Simulation summary

compound & symmetry & system & observed & method & remark & result \\
\hline
Ga2AsN & Cm & - & - & MACE-MPA-0+D3(BJ) (machine-learned potential) & - & formation energy -0.23 eV/atom \\
MgP2SnS6 & - & point defect Si_{P} in a sheet, 1 in 6 & - & r²SCAN & - & lattice constant a 6.324 Å; height between the outermost atoms 3.410 Å; mean distance from the doped site to its 4 nearest neighbours 2.142 Å; change in area per atom -1.134 % \\
β-TaNO & P21/c & - & band gap 2.5 eV (approximate value) & PBE & - & theoretical widest gap near the Fermi level 1.946 eV; theoretical gap between filled and empty levels 1.946 eV \\
Co2B & I4/mcm & (101) surface, 8.1 Å film & - & PBE & - & surface energy 2.67 J/m2 \\
BiFeO2S & P4mm & neutral point defect F_{i}, 30-atom cell & - & r²SCAN & doubtful & net spin moment of the cell 0.453 μB; largest spin moment on one atom 3.651 μB \\
VMnSi4 & C2/m & (100) facet, 15.1 Å film & - & LDA & doubtful: it includes the strain energy of another functional's geometry & surface energy 2.48 J/m2 \\
Ge2BiSbTe4Se & Cm & - & - & PBEsol & doubtful: it includes the strain energy of another functional's geometry & energy of mixing from Ge2BiSbTe5 and Ge2BiSbSe5 in the Cm structure 0.590 meV/atom \\
ZrTiSi2 & Pmn21 & point defect Ge_{Si} (next to 2 Si, 4 Ti and 3 Zr), 1 in 16 & - & PBE & - & density of states within about 0.4 eV of the Fermi level 0.382 states/eV per atom \\
Ga5As4Sb & Cm & point defect Zn_{Ga} (site 5 of 5), 1 in 15 & - & PBEsol & doubtful & lattice constant a 7.030 Å \\
L11 PtCu & - & (10-10) facet, 4.7 Å film & - & LDA & doubtful: it includes the strain energy of another functional's geometry & surface energy 2.61 J/m2 \\
Au & Im-3m & (110) surface, 7.0 Å film & Au (fcc, Fm-3m): mean surface energy 1.4 J/m² (solid surface tension) & PW91 & - & surface energy 1.11 J/m2 \\
SnPtS4 & P2/m & - & - & GLLB-SC & - & electron effective mass 0.49 m_e \\